Computed values

diamond cubic Si (Fd-3m), Sn on Si's site next to interstitial C, charge +1, spin 1/2, about Cs symmetry, nucleus: Si with 4 Si at 2.33 to 2.36 Å, 3.39 Å from the atom with the most spin, mean of 2 alike
functional: HSE06
remark: sensitive to the k-mesh; the isotropic part lacks core polarization
isotropic HFCC of ²⁹Si: -23.3 MHz
anisotropic ²⁹Si hyperfine constant b (A∥ = a + 2b): -5.33 MHz

β-Si₃N₄, Al_{Si}-Va_{N} pair, charge +1, spin 1/2, on the N site with 3 Si at a mean 1.73 Å, about Cs symmetry, nucleus: Si with 3 N at 1.69 Å, with the most spin, mean of 2 alike
functional: r2SCAN on HSE06 geometries
remark: this charge is never the stable one; the isotropic part lacks core polarization
isotropic HFCC of ²⁹Si: -169 MHz
anisotropic ²⁹Si hyperfine constant b (A∥ = a + 2b): -19.9 MHz